Compound; Case; Method; Remark; Lowest formation energy plus long-range migration barrier (charge +1) [eV]
hydrogen interstitial (H_i) in low-density amorphous InGaZnO4, density 5.53 g/cc; averaged over samples, E_F at the CBM, relative to ½H2; r2SCAN; "a learned potential made the glass; the activation energy is too high, to judge by measurements"; 0.18